According to DFT (r2SCAN), BaRhCu2 (R3m) has a per-atom electron population of the occupied Ba(5p) states of 6.0, a DOS-weighted average of E − E_F over occupied Ba 5p states of -13.85 eV, a per-atom electron population of the occupied Rh(4d) states of 8.8, a DOS-weighted average of E − E_F over occupied Rh 4d states of -2.05 eV, a per-atom electron population of the occupied Cu(3d) states of 9.8 and a DOS-weighted average of E − E_F over occupied Cu 3d states of -2.87 eV. According to DFT (r2SCAN), Y2Mg3Ag4 (P-3m1, No. 164) has a density of states at the Fermi level of 0.61 per eV per atom. At the DFT (r2SCAN) level, K3NpMo2O10 (P-1, No. 2) shows a m_e* along a of 15 m₀. According to DFT (r2SCAN), Sc5Al (Cmmm) has a maximum local spin magnetic moment μ_spin within a sphere of 0.42 Bohr magnetons.